Calculated properties

Compound & Symmetry & System & Method & Remark & Enthalpy relative to the rutile phase [meV atom⁻¹] \\
\hline
silicon dioxide (SiO2) & P3121, trigonal & at p = 9 GPa & PBE+D3(BJ) & doubtful: it includes the strain energy of another functional's geometry & 150.1 \\